Calculated properties

- a free-standing (010) film of 5 cation layers cut from monoclinic (P21/c) Hf0.5Zr0.5O2, Hf and Zr in alternate planes, bare: HSE06 on r2SCAN+rVV10 geometries (remark: not checked against measurements; it may have no barrier to the lower form; only metastable) surface energy (mean of both faces) 1.70 J/m², E − E(bulk monoclinic P21/c) 562.9 meV per cation, vacuum-level difference ΔE_vac between the two sides (absolute value) 0.17 eV
- unsupported (011) nanosheet comprising 8 cationic layers of m-ZrO2 (P21/c), clean surface, 2×1 supercell: one-shot HSE06 on r2SCAN+rVV10 orbitals and geometries (remark: not checked against measurements) surface energy (mean of both faces) 1.49 J/m², E − E(bulk monoclinic P21/c) 440.0 meV per cation
- a free-standing (011) film of 8 cation layers cut from polar orthorhombic (Pca21) HfO2, polar axis c, at +3% biaxial strain, with 1 × (OH⁻ added on the positive face and H⁺ added on the negative face) per 39 Å² cell: LDA on r2SCAN+rVV10 geometries (remark: not checked against measurements) surface energy (mean of both faces, relative to the equally strained crystal and free H2O at 0 K) 1.32 J/m², energy relative to the bulk monoclinic (P21/c) phase without strain and free H2O at 0 K 559.3 meV per cation, parent-crystal energy at the film's strain, referenced to the bulk monoclinic P21/c phase at zero strain 152.2 meV per cation